Computed values

BaScTe3 (space group P-1), Lu substituting for Sc, 1 in 6
functional: PBEsol
lattice constant a: 6.011 Å
lattice constant b: 7.903 Å
lattice constant c: 8.393 Å
mean distance from the doped site to its 6 nearest neighbours: 2.989 Å
change in volume per atom: 0.907 %

Fe2 Sn1 Ta1 (space group Fm-3m)
functional: r²SCAN
remark: not the ground state
lattice constant a: 6.195 Å

Cu2 O2 Sc1 Se2 Y1 (space group P4mm), Pb-for-Y substitution (Pb_Y), site fraction 1/4
functional: r²SCAN
lattice constant a: 3.806 Å
lattice constant c: 8.843 Å
mean distance from the doped site to its 4 nearest neighbours: 2.419 Å
change in volume per atom: 2.759 %

Ba2 Cu1 O4 Zn1 (space group P4/mmm), Li-for-Cu substitution (Li_Cu), site fraction 1/4
functional: r²SCAN
lattice constant a: 3.880 Å
lattice constant c: 9.242 Å
mean distance from the doped site to its 4 nearest neighbours: 2.027 Å
change in volume per atom: -0.507 %

HfZrSSe3 (space group P2/m), P substituting for Se (site 2 of 3), 1 in 12
functional: r2SCAN+D3(BJ)
lattice constant a: 6.460 Å
lattice constant b: 3.730 Å
lattice constant c: 12.09 Å
mean distance from the doped site to its 3 nearest neighbours: 2.546 Å
change in volume per atom: -1.885 %

Cd5 Cu1 S1 Te6 Zn1 (space group P1), middle dopant pair
functional: r²SCAN
lattice constant a: 7.690 Å
lattice constant b: 8.788 Å
lattice constant c: 14.17 Å
shortest distance between the two Cu atoms: 6.295 Å

MgAu5Bi (space group P4/mmm)
functional: r²SCAN
lattice constant a: 4.018 Å
lattice constant c: 8.790 Å

Br2 F1 Ge1 Rb1 (space group P2_1/m), Ga-for-Ge substitution (Ga_Ge), site fraction 1/6
functional: HSE06
lattice constant a: 5.744 Å
lattice constant b: 8.133 Å
lattice constant c: 8.195 Å
mean distance from the doped site to its nearest neighbour: 1.815 Å
change in volume per atom: -0.005 %

Ag2 Ga2 Se1 Te3 (space group C2), Sb-for-Te substitution (Sb_Te) (site 2 of 2), site fraction 1/12
functional: r²SCAN
lattice constant a: 13.30 Å
lattice constant b: 6.304 Å
lattice constant c: 6.244 Å
mean distance from the doped site to its 4 nearest neighbours: 2.679 Å
change in volume per atom: -0.106 %

Sr1 Te3 (space group P-42_1m)
functional: PBEsol
lattice constant a: 7.764 Å
lattice constant c: 4.144 Å
density: 6.254 g/cm³
mean distance to the nearest neighbour: 3.022 Å
shortest distance between two atoms: 2.879 Å

Al2 Ba2 Ca1 P4 (space group C2/m)
functional: HSE06
lattice constant a: 15.65 Å
lattice constant b: 4.018 Å
lattice constant c: 7.600 Å
density: 3.641 g/cm³
mean distance to the nearest neighbour: 2.606 Å
β of the conventional cell: 110.0 °

trirutile-type nickel tantalate, Mg-for-Ni substitution (Mg_Ni), site fraction 1/4
functional: r²SCAN
lattice constant a: 4.726 Å
lattice constant c: 9.113 Å
mean distance from the doped site to its 6 nearest neighbours: 2.090 Å
change in volume per atom: 0.255 %

niobium diselenide (space group Cm), Sb-for-Se substitution (Sb_Se) (site 2 of 2), site fraction 1/24
functional: r2SCAN+D3(BJ)
lattice constant a: 5.970 Å
lattice constant b: 3.446 Å
lattice constant c: 6.707 Å
mean distance from the doped site to its 3 nearest neighbours: 2.899 Å
change in volume per atom: -0.153 %

S4 Te3 Zn7 (space group R3m)
functional: r²SCAN
lattice constant a: 4.039 Å
lattice constant c: 69.18 Å

Fe1 Ge1 Ta1 (space group P6_3mc), Nb-for-Ta substitution (Nb_Ta), site fraction 1/12
functional: r²SCAN
lattice constant a: 4.127 Å
lattice constant c: 5.986 Å
mean distance from the doped site to its 14 nearest neighbours: 2.859 Å
change in volume per atom: 0.127 %

rutile ruthenium dioxide, Ge-for-Ru substitution (Ge_Ru), site fraction 1/8
functional: r²SCAN
lattice constant a: 4.470 Å
lattice constant c: 3.088 Å
mean distance from the doped site to its 6 nearest neighbours: 1.914 Å
change in volume per atom: -1.054 %

TaNb3W3Mo (space group R3m)
functional: r²SCAN
lattice constant a: 4.556 Å
lattice constant c: 22.40 Å

Au2 K1 Rb1 S2 (space group Amm2), Ag-for-Au substitution (Ag_Au), dopant: Ag, 6.25%
functional: HSE06
lattice constant a: 6.892 Å
lattice constant b: 6.557 Å
lattice constant c: 8.054 Å
mean distance from the doped site to its 2 nearest neighbours: 2.359 Å
change in volume per atom: -0.416 %

Co2 Mo1 Ni1 (space group I-4m2)
functional: PBEsol
lattice constant a: 3.529 Å
lattice constant c: 7.259 Å

B1 Y1 (space group R-3m), Cl-for-B substitution (Cl_B), site fraction 1/14
functional: r²SCAN
lattice constant a: 3.519 Å
lattice constant c: 20.59 Å
mean distance from the doped site to its 3 nearest neighbours: 2.675 Å
change in volume per atom: 6.791 %

Cl3 In1 K1 (space group R-3), Pb-for-In substitution (Pb_In) (site 2 of 2), dopant: Pb, 25%
functional: r²SCAN
lattice constant a: 7.789 Å
mean distance from the doped site to its 6 nearest neighbours: 2.913 Å
change in volume per atom: -0.106 %

V6RuCo (space group Pm-3), Cu substituting for Co, 1 in 4
functional: r²SCAN
lattice constant a: 4.693 Å
mean distance from the doped site to its 12 nearest neighbours: 2.651 Å
change in volume per atom: 0.509 %

half-Heusler TiPtGe (space group F-43m), Mg-for-Ti substitution (Mg_Ti), site fraction 1/8
functional: r²SCAN
lattice constant a: 5.965 Å
mean distance from the doped site to its 4 nearest neighbours: 2.648 Å
change in volume per atom: 0.786 %

Ba8 Pd2 Pt3 (space group C2/m)
functional: r²SCAN
lattice constant a: 14.90 Å
lattice constant b: 9.150 Å
lattice constant c: 7.749 Å